Within r²SCAN+rVV10, the ligand transfer F* + Ga(NMe2)3 → NMe2* + GaF(NMe2)2, which hands NMe2 to a top Hf atom (originally bonded to 5 F and 3 O) on fluorinated (-111) surface of monoclinic HfO2 with 18.3 F atoms per nm² (in-plane supercell area: 1.31 nm2) (remark: this method missed its lab check on barriers; a higher saddle may lie on the way; a lower path may exist; the starting site has a lower form; the surface is metastable, as it has a lower form) is found to have an activation barrier (from the adsorbed state) of 0.59 eV, a transition-state energy (relative to the separated reactants) of -0.54 eV, a reverse barrier (from the adsorbed products) of 0.65 eV and an overall barrier (largest rise from any state to a later one, desorption included) of 1.69 eV.

The reaction MoH(C5H5)2* + H2 → MoH2(C5H5)* + CpH on amorphous SiO2 with 4.1 OH per nm², carrying the product of O-H* + MoCp2H2 → O-MoH(C5H5)2* + H2 (1.45 nm² periodic slab model) was studied in ωB97M-V//r²SCAN+rVV10 (remark: not checked against measurements; from a constrained structure, not a true saddle; one patch of a glass that a learned potential made; the precursor's own reaction is doubtful; the slab has a lower form), where its activation barrier (from the adsorbed state) equals 2.28 eV and its transition-state energy (relative to the separated reactants) equals 2.14 eV.

The reaction CH(CH3)2* → H* + C3H6(g) (β-hydride elimination; the group's β H atom goes to a surface Si atom that is two bonds from its site) at the two atoms of one dimer (Si-CH(CH3)2 and Si-H) on otherwise clean silicon (001)-(2×1) surface (2.36 nm² simulation cell) was studied in HSE06-D3(BJ)//r²SCAN+rVV10 (remark: not checked against measurements; a state with two lone dangling bonds may have a lower, spin-polarized form), where its activation barrier equals 1.96 eV, its reverse barrier (from the adsorbed products) equals 0.80 eV and its overall barrier (largest rise from any state to a later one, desorption included) equals 1.97 eV.

Within rev-vdW-DF2//r²SCAN+rVV10, the reaction C7H5O2* + H* → C6H6 + CO2* at a full inhibitor layer of benzoic acid (bound by PhCOOH + NH2* → C7H5O2* + NH3; 4.3 per nm²) on NH2/NH-terminated amorphous Si3N4 (4.3 NH2/nm², 4.3 NH/nm²) (1.16 nm² periodic slab model) (remark: r2SCAN+rVV10 missed its lab check on layers' densities and losses; its edge-sharing tetrahedra may be unusually reactive; one patch of a glass that a learned potential made; the slab has a lower form) is found to have an activation barrier of 3.62 eV, a reaction energy (to the adsorbed products) of 0.24 eV, a reaction energy (to the separated products) of 0.74 eV and a desorption energy of the gaseous product of 0.50 eV.

The reaction H* + H* → H2(g) (recombinative desorption) at the two atoms of the upper terrace's last dimer (Si-H and Ge-H) on stepped Si(001)-(2×1) (rebonded SB steps, otherwise clean) (4.73 nm² simulation cell) was studied in RPBE//r²SCAN+rVV10 (remark: r2SCAN+rVV10 missed its lab check on barriers; the steps were kept buckled, though a level form with spins is lower in some methods), where its activation barrier equals 1.97 eV.

Within HSE06-D3(BJ)//r²SCAN+rVV10 with a CCSD(T) cluster correction, the reaction CH3* + H* → CH4(g) (recombinative desorption) at two bonded surface atoms (Ge-CH3 and Ge-H) on hydrogen-passivated germanium (110) surface outside the reaction site (1.36 nm² simulation cell) (remark: r2SCAN+rVV10 missed its lab check on barriers; a higher saddle may lie on the way; the surface rearranged as it relaxed) is found to have an activation barrier of 2.81 eV and a reverse barrier (from the adsorbed products) of 1.92 eV.

Within rev-vdW-DF2//r²SCAN+rVV10, the reaction Mo(NMe2)4 → C8H23MoN4* + H* (by C-H scission, on the surface's metal atoms; Mo(NMe2)4 = tetrakis(dimethylamido)molybdenum) at a full inhibitor layer of butanethiol (bound by BuSH → C4H9S* + ½ H2; 5.6 per nm²), less one molecule per cell, on pristine (100) surface of TiN (1.78 nm² periodic slab model) (remark: not checked against measurements; from a constrained structure, not a true saddle; its electronic state is in doubt; the inhibitors move aside, over an unknown barrier; the reference layer relaxed to a lower form) is found to have an activation barrier (from the adsorbed state) of 4.16 eV.